At the r2SCAN+rVV10 level, polar orthorhombic HfO2 (space group Pca2_1) with 6.25% of the cations replaced by Ca and 6.25% by W (all stresses relaxed to zero, one SQS model Hf28Ca2W2O64, homogeneous (not domain-wall) switching with polar and spacer layers swapped) (remark: this method missed its lab check; another path to the same state is lower; real films switch at far lower fields) shows an intrinsic coercive field from max. dE/dP along the path, forward switching of 11.3 MV/cm and an intrinsic coercive field from the maximum slope of the switching path, backward of 12.5 MV/cm.

At the r2SCAN+rVV10 level, polar orthorhombic (Pca21) HfO2 with Mg on 3.12% of the cation sites and W on 3.12% of the cation sites (stress-free, one quasi-random Hf30MgWO64 cell, uniform polarization reversal with oxygen crossing the cation planes, through Pbcm) (remark: this method missed its lab check; real films switch at far lower fields) shows an intrinsic coercive field from max. dE/dP along the path, forward switching of 18.1 MV/cm and an intrinsic coercive field from the maximum slope of the switching path, backward of 18.1 MV/cm.